Calculated properties

At the r2SCAN with HSE06 band edges level, gallium phosphide (110) with an Y3Si5 overlayer (remark: this method failed a lab check: a barrier's change between two contacts on one III–V crystal; this method failed a lab check: a barrier's change between two nitrides or other such compounds on Si or Ge) shows an electron barrier of 1.20 eV and a hole barrier of 1.04 eV.

According to r2SCAN+rVV10 with HSE06 band edges, cubic lanthanum aluminate (100) with a lutetium(10-10) overlayer (remark: this method failed a lab check: a barrier's change between two metals on one substrate) has an electron barrier of 0.515 eV and a hole barrier of 4.35 eV.

At the DFT (r2SCAN) level, the 4H-SiC/a-SrTiO3 interface (remark: a learned potential made the glass) shows an insulator density of 3.83 g/cm³ and an insulator's optical permittivity of 3.48.

According to r2SCAN+rVV10 with HSE06 band edges, barium stannate (100) on magnesium antimonate (100) has a valence offset (film less substrate) of 0.440 eV and a conduction offset (film less substrate) of -0.248 eV.

At the r2SCAN with HSE06 band edges level, Zn on SiGe(110) shows an electron barrier of 0.702 eV and a hole barrier of 0.333 eV.

According to r2SCAN+rVV10, magnesium iodide (0001) covered by gold(110) has a shortest distance across of 3.07 Å and an interface dipole of 1.15 eV.

At the a dielectric-dependent hybrid + spin-orbit coupling level, the junction between β-(In0.25Ga0.75)2O3 and β-Al0.75In0.25GaO3, pseudomorphic on β-In0.25Ga1.75O3(−201) (remark: this method failed a lab check: barrier for holes) shows a hole barrier from the first layer into the second of 0.175 eV.

At the DFT (r2SCAN) level, A15 Cr3Si shows a formation energy of -0.2 eV per atom. Experiment gives it a formation enthalpy of -30 kcal/mol, or -0.325 eV/atom (298 K).

According to a dielectric-dependent hybrid + spin-orbit coupling, the junction between β-Ga2O3 and β-(Al0.125Ga0.875)2O3, pseudomorphic on β-Ga2O3(010) has an electron barrier from the first layer into the second of 0.221 eV, a calculated first layer's gap of 5.04 eV and a calculated second layer's gap of 5.24 eV.

According to a dielectric-dependent hybrid + spin-orbit coupling, the junction between lead metastannate and calcium stannate, pseudomorphic on NdScO3(001) has a hole barrier from the first layer into the second of 1.32 eV, a calculated first layer's gap of 3.06 eV and a calculated second layer's gap of 4.69 eV.

According to r2SCAN+rVV10 with HSE06 band edges, Fm-3m SrS(100) on Fm-3m CaSe(100) has a valence offset (film less substrate) of -0.745 eV and a conduction offset (film less substrate) of -0.175 eV.

According to r2SCAN+rVV10, rubidium hexachloroplumbate (111) covered by strontium fluoride (111) has a work of separation of 0.357 J/m², a shortest distance across of 2.64 Å and an interface dipole of 0.139 eV.

According to r2SCAN+rVV10, barium hexafluorotitanate (11-20) covered by barium hexafluorosilicate (11-20) has a work of separation of 0.847 J/m², a shortest distance across of 2.72 Å and an interface dipole of -0.0905 eV.

At the r2SCAN+rVV10 level, CuZr5Te4 (P-6m2) (remark: the magnetic order is undecided) shows a magnetic moment of 0.1 μB per atom.

At the r2SCAN+rVV10 with HSE06 band edges level, neodymium oxide (0001) on Sr3GaN3(0001) (remark: 4f levels left out) shows a valence offset (film less substrate) of -1.59 eV and a conduction offset (film less substrate) of 2.26 eV.

At the r2SCAN with HSE06 band edges level, Pt3Bi on a-HfSiO4 (remark: a learned potential made the glass; doubtful) shows a hole barrier of 3.79 eV.

At the r2SCAN+rVV10 with HSE06 band edges level, Pm-3m BaSnO3(100) on Fd-3m Si(100) shows a valence offset (film less substrate) of -2.69 eV and a conduction offset (film less substrate) of -1.22 eV.

At the DFT (r2SCAN) level, vanadium beryllium silicide (V2Be3Si) (No. 194) shows a density of 4.30 g/cm³, an energy above competing phases of -113 meV/atom, a cohesive energy of 4.70 eV/atom and a states at Fermi level of 0.23 per eV per atom.

According to r2SCAN+rVV10 with HSE06 band edges, ML zirconium nitride chloride supported on aluminum(111) (remark: this method failed a lab check: a barrier's change between two contacts, against spectra) has an electron barrier of 0.196 eV and a hole barrier of 2.69 eV.

According to r2SCAN+rVV10 with HSE06 band edges, a bilayer with molybdenum diselenide on top of MoSSe (remark: this method failed a lab check: barrier for holes) has a hole barrier from the lower sheet into the upper of 0.0324 eV.

According to r2SCAN+rVV10 with HSE06 band edges, zinc oxide (11-20) on aluminum arsenide (110) has a valence offset (film less substrate) of -1.81 eV and a conduction offset (film less substrate) of -1.27 eV.

At the DFT (r2SCAN) level, La on SiGe(001) shows an interface energy of -2.47 J/m².

At the r2SCAN+rVV10 level, strontium oxide (100) covered by thorium mononitride (100), lattice match 2 shows a shortest distance across of 2.57 Å and an interface dipole of 1.59 eV.

At the HSE06 + spin-orbit coupling level, the junction between InGaAs (In content 37.5%) and InAlP (In content 62.5%), pseudomorphic on In0.375Ga0.625As(001) shows an electron barrier from the first layer into the second of 0.765 eV, a hole barrier from the first layer into the second of 0.577 eV, a calculated first layer's gap of 0.743 eV and a calculated second layer's gap of 2.08 eV.